Computed values

crystal, case, theory, remark, "pore expansion ⟨Δr_∥⟩ (mean in-plane displacement of the nearest atoms, positive away from the guest) [Å]", displacement of the most displaced sheet atom [Å], energy cost of deforming the sheet [eV], total spin magnetic moment [μ_B]
one H2 molecule on free-standing graphene with a six-atom hole (one ring) whose 6 rim atoms are replaced by N, at the transition state for passing through, r²SCAN+rVV10, the molecule can also react with the sheet, 0.01, 0.01, 0.00, 0.00